First-principles data

Within r2SCAN+rVV10, AgCu2PTe4 (I-42m) is found to have a bulk modulus B of 58 GPa.

NaTaWO6 (Imma) was studied in r²SCAN, where its bulk modulus B equals 127 GPa.

Within r²SCAN, Li3MnGa4 (I4/mmm) is found to have a bulk modulus B of 48 GPa.

La17Sc6SbO36 (P1) was studied in PBEsol, where its bulk modulus B equals 124 GPa.

Within r²SCAN, CrNb4S8 (P63/mmc) is found to have a bulk modulus B of 83 GPa.

Ti2TaC3 (Pnma) was studied in PBEsol, where its bulk modulus B equals 295 GPa.

Nb5Te4 (I4/m) was studied in r²SCAN, where its bulk modulus B equals 82 GPa.

AlSiCN (P3m1) was studied in PBEsol, where its bulk modulus B equals 209 GPa.

Within r²SCAN, Fe2Pt3Al (Cmmm) is found to have a bulk modulus B of 209 GPa.

Sr3OTe2 (C2/c) was studied in r²SCAN, where its bulk modulus B equals 37 GPa.

Within r2SCAN+rVV10, In2GeSe (I-42d) is found to have a bulk modulus B of 51 GPa.

CrTe8Se7O32 (P1) was studied in r²SCAN, where its bulk modulus B equals 27 GPa.

Within r2SCAN+rVV10, La3AlO6 (Cmc21) is found to have a bulk modulus B of 130 GPa.

Sm2Rh3Ge (R-3m) was studied in r²SCAN, where its bulk modulus B equals 144 GPa.

Within r²SCAN, L12 NiPt3 (Pm-3m) is found to have a bulk modulus B of 254 GPa.

GdHCl2 (P63/mmc) was studied in r2SCAN+rVV10, where its bulk modulus B equals 31 GPa.